{"compound": "YIn7", "space_group": "Fm-3m", "method": "HSE06", "density of states within about 0.4 eV of the Fermi level [states/eV per atom]": 0.422}
{"compound": "Rb2PdH4", "space_group": "P42/mnm", "method": "PBEsol", "shear modulus (Hill average) [GPa]": 6.68, "Young's modulus (Hill average) [GPa]": 17.43, "elastic constant C11 [GPa]": 25.85, "elastic constant C12 [GPa]": 11.55, "elastic constant C13 [GPa]": 9.40, "elastic constant C33 [GPa]": 21.84}
{"compound": "kagome-staircase Ni₃V₂O₈", "system": "Cu at the Ni position (site 2 of 2), 1 in 6", "method": "r²SCAN", "remark": "doubtful: two programs disagree under PBEsol", "net spin moment of the cell [μB]": 11}
{"compound": "Co₃Ag₄Cu₅", "space_group": "P3m1", "method": "r²SCAN", "density of states within about 0.4 eV of the Fermi level [states/eV per atom]": 0.465, "spin polarisation near the Fermi level [%]": -43.75, "largest spin moment on one atom [μB]": 2.061}
{"compound": "NbW₃Se₅Te₃", "space_group": "P3m1", "system": "neutral Se-site vacancy (site 1 of 5), 36-atom cell", "method": "vdW-DF", "density of states within about 0.4 eV of the Fermi level [states/eV per atom]": 0.289}
{"compound": "CaCo₂B₂N", "space_group": "I4/mmm", "system": "O at the N position, 1 in 5", "method": "PBEsol+DMFT", "largest lasting moment of a d shell in the paramagnet [μB]": 0.296, "largest instantaneous moment of a d shell [μB]": 1.431}
{"compound": "InGaAl₂O₆", "space_group": "C2/c", "system": "(0 0 1) surface plane, 10.4 Å film", "method": "HSE12s+SOC", "electron affinity [eV]": 4.6}
{"compound": "Ti₂N₂O", "space_group": "Cmc2₁", "system": "(0 1 0) surface plane, 6.0 Å film", "method": "N12-SX", "electron affinity [eV]": 2.1}
{"compound": "A15 Ta₃Sn", "method": "r2SCAN+D3(BJ)-ATM+SOC", "density of states within about 0.4 eV of the Fermi level [states/eV per atom]": 0.944}
{"compound": "Ta₂NiAl₃", "space_group": "P6₃/mmc", "method": "PBEsol", "volume [Å³ per atom]": 14}
{"compound": "YIr₂Si₂", "space_group": "Cmme", "system": "Hf at the Y position, 1 in 6", "method": "r²SCAN", "density of states within about 0.4 eV of the Fermi level [states/eV per atom]": 0.410}
{"compound": "Li6NCl3", "space_group": "P-3m1", "system": "(11-20) surface, 7.2 Å film", "method": "HSE12", "computed band gap [eV]": 2.9}
{"compound": "HgGeSe", "space_group": "P3m1", "system": "(112̄0) surface plane, 3.9 Å film", "method": "r²SCAN", "ionization energy [eV]": 5.1}
{"compound": "In₃Bi₃SeS₇", "space_group": "Cm", "method": "PBEsol", "formation energy [eV per atom]": -0.4}
{"compound": "La₃GaO", "space_group": "C2/m", "system": "(0 1 0) surface plane, 8.7 Å film", "method": "PBEsol", "density of states within about 0.2 eV of the Fermi level [states/eV per atom]": 1.091}
{"compound": "Fe₃Al₂", "space_group": "Fdd2", "system": "(0 1 0) surface plane, 12.3 Å film", "method": "HISS", "computed band gap [eV]": 0.0}
{"compound": "RhPt₅", "space_group": "Cmmm", "method": "r2SCAN-L", "density of states within about 0.2 eV of the Fermi level [states/eV per atom]": 1.871}
{"compound": "Ta₃NbW₂Ru₂", "space_group": "Pmm2", "system": "neutral Nb antisite on the W site, 32-atom cell, from the pure elements", "method": "HSE06", "remark": "doubtful: it includes the strain energy of another functional's geometry", "formation energy [eV]": 0.2}
{"compound": "La₃Y₂Au₃", "space_group": "Immm", "method": "PBEsol", "remark": "without LO-TO splitting", "highest zone-center phonon [cm⁻¹]": 172}
{"compound": "Sr₂CaAu", "space_group": "Cmcm", "method": "r²SCAN", "density of states within about 0.4 eV of the Fermi level [states/eV per atom]": 0.906}
{"compound": "B2 CoGa", "space_group": "Pm3̄m", "system": "As at the Co position, 1 in 16", "method": "PBEsol+DMFT", "largest lasting moment of a d shell in the paramagnet [μB]": 0.314, "largest instantaneous moment of a d shell [μB]": 1.407}
{"compound": "WCr₄", "space_group": "I4/m", "system": "(1 1 0) surface plane, 4.6 Å film", "method": "HSE06", "work function [eV]": 3.9}
{"compound": "La₃FeAl₃Si₂", "space_group": "P31m", "system": "As at the Si position, 1 in 6", "method": "WC", "density of states within about 0.4 eV of the Fermi level [states/eV per atom]": 0.566}
{"compound": "MgHfZrPd", "space_group": "P4mm", "method": "HSE06", "computed band gap [eV]": 0.0}
{"compound": "ZrP₂O₆F₂", "system": "Cl at the F position in a sheet, 1 in 6", "method": "PBEsol", "remark": "doubtful", "electron affinity [eV]": 3.5}
{"compound": "Bi₂Sb₂Se₃Te₃", "space_group": "P2/m", "method": "HISS+SOC", "remark": "doubtful: the gap is so narrow that the bands may be crossed or inverted", "computed band gap [eV]": 0.1}
{"compound": "BaMn₂Sn₂", "space_group": "I4/mmm", "system": "neutral Ba-site vacancy, 25-atom cell", "method": "PBEsol+DMFT", "largest lasting moment of a d shell in the paramagnet [μB]": 3.611, "largest instantaneous moment of a d shell [μB]": 3.732}
{"compound": "CuIn₂", "space_group": "Fm3̄m", "method": "r²SCAN", "density of states within about 0.4 eV of the Fermi level [states/eV per atom]": 0.315}
{"compound": "Ba₃MoO₆", "space_group": "C2/m", "method": "r2SCAN+D3(BJ)", "formation energy [eV per atom]": -2.8}
{"compound": "HfZrCoNi", "space_group": "Amm2", "system": "(1 1 0) surface plane, 7.6 Å film", "method": "vdW-DF2", "density of states within about 0.2 eV of the Fermi level [states/eV per atom]": 0.884}
{"compound": "SrAuP", "system": "(100) surface slab, about 8 Å thick (on the ordered crystal's own axes), with Cu for the outermost Au", "method": "PBEsol", "work function [eV]": 3.0}
{"compound": "Mn₃FeAl₄", "space_group": "P4/mmm", "system": "neutral Mn-site vacancy (next to 8 Al and 6 Mn), 32-atom cell, from the pure elements", "method": "r²SCAN", "remark": "doubtful: it includes the strain energy of another functional's geometry", "formation energy [eV]": 0.4}